Simulation summary

| Compound | Space group | Case | Method | Remark | Result | lab value |
|---|---|---|---|---|---|---|
| Rh₃V | Pm3̄m | - | r²SCAN | - | lattice parameter a 3.774 Å; crystallographic density D_x 11.11 g cm⁻³; average nearest-neighbor distance ⟨d_NN⟩ 2.668 Å; shortest Rh–X distance (X in the first shell) 2.668 Å; distance from Rh to its farthest first-shell neighbor 2.668 Å | a = 3.795 Å (L1_2) |
| ZnSiN₂ (zinc silicon nitride) | R3m | at 10 gigapascals | r²SCAN+D3(BJ) | - | lattice parameter a 2.997 Å; c 15.28 Å; crystallographic density D_x 5.095 g cm⁻³; average nearest-neighbor distance ⟨d_NN⟩ 1.750 Å; shortest N–X distance (X in the first shell) 1.626 Å; distance from N to its farthest first-shell neighbor 2.037 Å | - |
| Pd₂Nb | Immm | -1% biaxial strain parallel to (100) | r²SCAN | - | lattice parameter a 2.858 Å; unit cell dimension b 3.889 Å; c 8.330 Å; crystallographic density D_x 10.96 g cm⁻³; average nearest-neighbor distance ⟨d_NN⟩ 2.775 Å; shortest Nb–X distance (X in the first shell) 2.778 Å | - |
| GaInCu₂Se₄ | I4̄2m | - | r²SCAN | - | lattice parameter a 5.709 Å; c 11.35 Å; crystallographic density D_x 5.632 g cm⁻³; average nearest-neighbor distance ⟨d_NN⟩ 2.441 Å | - |
| VNbF₆ | I4/mmm | - | PBEsol | - | lattice parameter a 5.642 Å; c 7.915 Å; crystallographic density D_x 3.398 g cm⁻³; average nearest-neighbor distance ⟨d_NN⟩ 1.980 Å; shortest F–X distance (X in the first shell) 1.972 Å; distance from F to its farthest first-shell neighbor 2.005 Å | - |
| GaInSTe | P3̄m1 | -1% biaxial strain parallel to (0001) | r²SCAN+D3(BJ) | - | lattice parameter a 3.911 Å; c 16.74 Å; crystallographic density D_x 5.154 g cm⁻³; average nearest-neighbor distance ⟨d_NN⟩ 2.561 Å; shortest In–X distance (X in the first shell) 2.607 Å; distance from In to its farthest first-shell neighbor 2.763 Å | - |
| CaZn2GaAl | F222 | - | r²SCAN | doubtful: the k-mesh, or the interpolation on it, may be too coarse | lattice parameter a 5.752 Å; unit cell dimension b 5.781 Å | - |
| ZrHfSe₂Te₂ | P3̄m1 | -0.5% biaxial strain parallel to (0001) | r²SCAN+D3(BJ) | - | lattice parameter a 3.826 Å; c 13.11 Å; crystallographic density D_x 6.826 g cm⁻³; average nearest-neighbor distance ⟨d_NN⟩ 2.781 Å; shortest Hf–X distance (X in the first shell) 2.685 Å; distance from Hf to its farthest first-shell neighbor 2.685 Å | - |